DFT results

Task: estimate the r2SCAN+rVV10 result for ordered Ba0.75Sr0.25Br2 (I4/mmm).
Answer: electron effective mass 0.71 electron masses

Task: estimate the r²SCAN result for Ta4GeSi (P4/mcc) (remark: metallic, and in good metals electrons carry most of the heat).
Answer: bulk over shear modulus 1.97, longitudinal sound speed 5.16 km/s, transverse sound speed 2.84 km/s, mean sound speed 3.16 km/s, Debye temperature 371 K and minimum lattice thermal conductivity 0.93 W/(m K)

Q: What does r2SCAN+rVV10 give for RbLiPbCl6 (P312)?
A: The energy above hull is 51 meV/atom, the cohesive energy is 3.00 eV/atom, the density is 3.15 g/cm³ and the formation energy with spin-orbit coupling is -1.481 eV/atom.

Q: What does r2SCAN+rVV10 give for Ba2ZnBiSb (Cmc2_1)?
A: The electrons per atom (filled shells, Bi 6p) is 4.8, the band centre from the valence band top (filled shells, Bi 6p) is -1.54 eV, the electrons per atom (filled shells, Sb 5s) is 1.8, the band centre from the valence band top (filled shells, Sb 5s) is -8.57 eV, the electrons per atom (filled shells, Sb 5p) is 4.8 and the band centre from the valence band top (filled shells, Sb 5p) is -1.57 eV.

Task: estimate the r²SCAN result for Sr4Pd3Ag (Pmm2).
Answer: elastic constant (C44) 25.5 GPa, elastic constant (C55) 19.1 GPa and elastic constant (C66) 24.4 GPa

Task: estimate the r2SCAN shifted to the HSE06 gap result for CaSnIrO6 (P-31c).
Answer: refractive index at long wavelengths 2.44, electronic permittivity 5.97, refractive index at 589 nm 3.24, birefringence at long wavelengths 0.337, birefringence at 589 nm 1.013 and onset of direct absorption at 1 per μm 1.95 eV

Q: What does r²SCAN give for LaCo2Cu (R-3m)?
A: The interband ε2 (0.5 eV) is 71, the interband ε2 (0.75 eV) is 43, the interband ε2 (1 eV) is 33, the interband ε2 (1.25 eV) is 35, the interband ε2 (1.5 eV) is 29 and the interband ε2 (2 eV) is 21.

Q: What does r²SCAN give for Sr2Pt3AuZn4 (P-4m2)?
A: The elastic constant (C11) is 127 GPa, the elastic constant (C12) is 51.0 GPa, the elastic constant (C13) is 92.7 GPa, the elastic constant (C33) is 125 GPa, the elastic constant (C44) is 26.1 GPa and the elastic constant (C66) is 5.3 GPa.

Task: estimate the r²SCAN result for CaMn4Sb12 (Im-3).
Answer: volume 26.0 Å³ per atom

Task: estimate the r2SCAN+SOC result for C5H6AgN3O3 (P1).
Answer: valence spin splitting 10 meV, valence spin splitting coefficient α 0.07 eV Å and conduction spin splitting 0.00 meV

Q: What does r²SCAN give for CsRb14Tl27 (P-62m)?
A: The electrons per atom (filled shells, Cs 5p) is 5.9, the band centre from the Fermi level (filled shells, Cs 5p) is -10.56 eV, the electrons per atom (filled shells, Rb 4p) is 6.0, the band centre from the Fermi level (filled shells, Rb 4p) is -13.23 eV, the electrons per atom (filled shells, Tl 6s) is 1.5 and the band centre from the Fermi level (filled shells, Tl 6s) is -6.04 eV.

Task: estimate the r²SCAN result for TiTaFeIr (F-43m).
Answer: formation energy -0.49 eV per atom